Simulation summary

When a C dangling bond (three Si back bonds) near the interface of SiO$_2$ with the polar faces of 4H-SiC (0.8 Å into the 4H-SiC from interface 2, the C face, (000-1), of 4H-SiC against SiO2, total charge 0, reaction: C• + H2 → C-H + H) is calculated with RPBE (remark: one path at one site in one model; the same calculation in HSE06 missed its lab check), the ΔE$_{IS}$ vs. DB⁰ + H$_2$(g) is 0.74 eV, the E$_{TS}$ relative to neutral DB + H$_2$(g) is 0.87 eV and the reaction energy ΔE$_r$ with non-interacting reactants and non-interacting products is 0.33 eV.
We ran r2SCAN+rVV10 on three-coordinated Si defect (2 × N, 1 × O neighbors) near the interface of Si(001) with Si$_2$N$_2$O (3.5 Å into the amorphous Si2N2O from interface 1, total charge 0, reaction: Si• + H2 → Si-H + H) (remark: one path at one site in one model; not checked against measurements) and found that its ΔE$_{IS}$ vs. DB⁰ + H$_2$(g) is 0.48 eV, its E$_{TS}$ relative to neutral DB + H$_2$(g) is 0.72 eV, its relative energy of the final state (zero: separated neutral dangling bond and H$_2$ gas molecule) is 0.63 eV and its reaction energy ΔE$_r$ with non-interacting reactants and non-interacting products is 0.56 eV.
When a dangling bond on an N atom bonded to two Ga atoms and one Al atom close to the Al$_{0.25}$Ga$_{0.75}$N(0001)/Al$_2$O$_3$ interface (1.1 Å into the Al0.25Ga0.75N from interface 2, the N face, (000-1), of Al0.25Ga0.75N against Al2O3, total charge 0, reaction: N• + H2 → N-H + H) is calculated with LC-ωPBE (remark: one path at one site in one model; the start was held apart, and is no minimum; not checked against measurements), the ΔE$_{IS}$ vs. DB⁰ + H$_2$(g) is 0.85 eV.
We ran DFT (r2SCAN) on a silicon dangling bond with three oxygen neighbors close to the interface of nitrided SiO$_2$ with Si(110) (6.1 Å into the amorphous SiO2 from interface 1, total charge 0, reaction: Si• + H2 → Si-H + H) (remark: one path at one site in one model; the same calculation in HSE06 missed its lab check) and found that its ΔE$_{IS}$ vs. DB⁰ + H$_2$(g) is -0.02 eV, its E$_{TS}$ relative to neutral DB + H$_2$(g) is 0.44 eV, its relative energy of the final state (zero: separated neutral dangling bond and H$_2$ gas molecule) is 0.38 eV and its reaction energy ΔE$_r$ with non-interacting reactants and non-interacting products is 0.45 eV.
We ran r2SCAN+rVV10 on a Ga dangling bond (two As and one O neighbours) near the interface of Al$_2$O$_3$ on Ga-terminated GaAs(001) (0.5 Å into the GaAs from interface 2, the lower cation-terminated (001) face of GaAs against Al2O3, total charge 0, reaction: Ga• + H2 → Ga-H + H) (remark: one path at one site in one model; the released atom ends up bonded, not free; not checked against measurements) and found that its ΔE$_{IS}$ vs. DB⁰ + H$_2$(g) is 0.16 eV, its E$_{TS}$ relative to neutral DB + H$_2$(g) is 0.76 eV, its relative energy of the final state (zero: separated neutral dangling bond and H$_2$ gas molecule) is 0.26 eV and its reaction energy ΔE$_r$ with non-interacting reactants and non-interacting products is 1.36 eV.
When a Si dangling bond (backed by two Si and one Ge) near the interface of HfO2/SiO2 on Si0.5Ge0.5(001) strained to Si (0.6 Å into the Si0.5Ge0.5 from interface 4, the lower (001) face of Si0.5Ge0.5 against SiO2, total charge 0, reaction: Si• + H2 → Si-H + H) is calculated with r2SCAN+rVV10 (remark: one path at one site in one model; the released atom ends up bonded, not free; the same calculation in HSE06 missed its lab check), the ΔE$_{IS}$ vs. DB⁰ + H$_2$(g) is 0.18 eV, the E$_{TS}$ relative to neutral DB + H$_2$(g) is 1.17 eV and the reaction energy ΔE$_r$ with non-interacting reactants and non-interacting products is 1.31 eV.
When an unsaturated bond on a Si atom bonded to three C atoms, close to the interface of Al$_2$O$_3$ on 4H-SiC(0001) (0.9 Å into the 4H-SiC from interface 1, the Si face, (0001), of 4H-SiC against Al2O3, total charge 0, reaction: Si• + H2 → Si-H + H) is calculated with hybrid DFT (HSE06) (remark: one path at one site in one model; this method missed its lab check), the ΔE$_{IS}$ vs. DB⁰ + H$_2$(g) is 0.92 eV and the reaction energy ΔE$_r$ with non-interacting reactants and non-interacting products is 0.79 eV.
We ran r2SCAN+rVV10 on a Ge dangling bond back-bonded to three O atoms near the GeO$_2$/Ge(001) interface (3.7 Å into the amorphous GeO2 from interface 2, total charge 0, reaction: Ge• + H2 → Ge-H + H) (remark: one path at one site in one model; not checked against measurements) and found that its ΔE$_{IS}$ vs. DB⁰ + H$_2$(g) is -0.14 eV, its E$_{TS}$ relative to neutral DB + H$_2$(g) is 1.06 eV, its relative energy of the final state (zero: separated neutral dangling bond and H$_2$ gas molecule) is 0.94 eV and its reaction energy ΔE$_r$ with non-interacting reactants and non-interacting products is 1.11 eV.
When a Si dangling bond (backed by three Si, a centre of the Pb family) near the interface of SiO$_2$/Si$_{0.75}$Ge$_{0.25}$(110) interface with the Si$_{0.75}$Ge$_{0.25}$ strained to Si (0.7 Å into the Si0.75Ge0.25 from interface 2, total charge 0, reaction: Si• + H2 → Si-H + H) is calculated with LC-ωPBE (remark: one path at one site in one model; the released atom ends up bonded, not free; the same calculation in HSE06 missed its lab check), the ΔE$_{IS}$ vs. DB⁰ + H$_2$(g) is 0.50 eV, the E$_{TS}$ relative to neutral DB + H$_2$(g) is 1.58 eV, the relative energy of the final state (zero: separated neutral dangling bond and H$_2$ gas molecule) is 1.07 eV and the reaction energy ΔE$_r$ with non-interacting reactants and non-interacting products is 1.03 eV.
When a Si dangling bond with three Si back-bonds in the near-interface region of Si(001) covered by HfO$_2$ (0.7 Å into the Si from interface 2, the lower (001) face of Si against HfO2, total charge 0, reaction: Si• + H2 → Si-H + H) is calculated with r2SCAN+rVV10 (remark: one path at one site in one model; the released atom ends up bonded, not free; the same calculation in HSE06 missed its lab check), the ΔE$_{IS}$ vs. DB⁰ + H$_2$(g) is -0.12 eV, the E$_{TS}$ relative to neutral DB + H$_2$(g) is 0.79 eV, the relative energy of the final state (zero: separated neutral dangling bond and H$_2$ gas molecule) is -0.16 eV and the reaction energy ΔE$_r$ with non-interacting reactants and non-interacting products is 1.20 eV.
When an Al dangling bond (backed by three N) near the interface of Si$_3$N$_4$ on the polar faces of Al$_{0.25}$Ga$_{0.75}$N (0.7 Å into the Al0.25Ga0.75N from interface 1, the metal face, (0001), of Al0.25Ga0.75N against Si3N4, total charge 0, reaction: Al• + H2 → Al-H + H) is calculated with DFT (r2SCAN) (remark: one path at one site in one model; the H2 is bound to the site; the released atom ends up bonded, not free; not checked against measurements), the ΔE$_{IS}$ vs. DB⁰ + H$_2$(g) is 0.51 eV, the E$_{TS}$ relative to neutral DB + H$_2$(g) is 1.01 eV, the relative energy of the final state (zero: separated neutral dangling bond and H$_2$ gas molecule) is -0.21 eV and the reaction energy ΔE$_r$ with non-interacting reactants and non-interacting products is 1.02 eV.
When an N dangling bond (backed by three Ga) near the interface of Si3N4 on the polar faces of GaN (0.9 Å into the GaN from interface 2, the N face, (000-1), of GaN against Si3N4, total charge 0, reaction: N• + H2 → N-H + H) is calculated with r2SCAN+rVV10 (remark: one path at one site in one model; the released atom ends up bonded, not free; an end point may not be fully relaxed; not checked against measurements), the ΔE$_{IS}$ vs. DB⁰ + H$_2$(g) is -0.02 eV, the E$_{TS}$ relative to neutral DB + H$_2$(g) is 0.24 eV, the relative energy of the final state (zero: separated neutral dangling bond and H$_2$ gas molecule) is -0.62 eV and the reaction energy ΔE$_r$ with non-interacting reactants and non-interacting products is -0.21 eV.
We ran HISS on three-coordinated Si defect (2 × Si, 1 × O neighbors) near the interface of Si(001) with a SiO$_2$/Hf$_{0.5}$Zr$_{0.5}$O$_2$ stack, SiO$_2$ next to the Si (0.5 Å into the Si from interface 4, the lower (001) face of Si against SiO2, total charge 0, reaction: Si• + H2 → Si-H + H) (remark: one path at one site in one model; the released atom ends up bonded, not free; the same calculation in HSE06 missed its lab check) and found that its ΔE$_{IS}$ vs. DB⁰ + H$_2$(g) is -0.14 eV, its E$_{TS}$ relative to neutral DB + H$_2$(g) is 0.85 eV, its relative energy of the final state (zero: separated neutral dangling bond and H$_2$ gas molecule) is -0.62 eV and its reaction energy ΔE$_r$ with non-interacting reactants and non-interacting products is 0.82 eV.
We ran LC-ωPBE on an N dangling bond (backed by three Ga) near the interface of Al2SiO5 on GaN(0001) (1.1 Å into the GaN from interface 2, the N face, (000-1), of GaN against Al2SiO5, total charge 0, reaction: N• + H2 → N-H + H) (remark: one path at one site in one model; the start was held apart, and is no minimum; the released atom ends up bonded, not free; not checked against measurements) and found that its ΔE$_{IS}$ vs. DB⁰ + H$_2$(g) is 0.75 eV.
We ran hybrid DFT (HSE06) on three-coordinated Si defect (2 × N, 1 × O neighbors) near the interface of Si(001) with Si$_4$O$_5$N$_2$ (1.9 Å into the amorphous Si4O5N2 from interface 1, total charge 0, reaction: Si• + H2 → Si-H + H) (remark: one path at one site in one model; not checked against measurements) and found that its ΔE$_{IS}$ vs. DB⁰ + H$_2$(g) is -0.01 eV, its E$_{TS}$ relative to neutral DB + H$_2$(g) is 0.62 eV, its relative energy of the final state (zero: separated neutral dangling bond and H$_2$ gas molecule) is 0.45 eV and its reaction energy ΔE$_r$ with non-interacting reactants and non-interacting products is 0.44 eV.
When the interface of SiO$_2$ on Si$_{0.5}$Ge$_{0.5}$(001) (strained to match Si) with a nearby Si dangling bond whose three back bonds go to Ge, O and Si (0.7 Å into the Si0.5Ge0.5 from interface 2, total charge 0, reaction: Si• + H2 → Si-H + H) is calculated with DFT (r2SCAN) (remark: one path at one site in one model; the released atom ends up bonded, not free; the same calculation in HSE06 missed its lab check), the ΔE$_{IS}$ vs. DB⁰ + H$_2$(g) is 0.52 eV, the E$_{TS}$ relative to neutral DB + H$_2$(g) is 0.92 eV and the reaction energy ΔE$_r$ with non-interacting reactants and non-interacting products is 1.32 eV.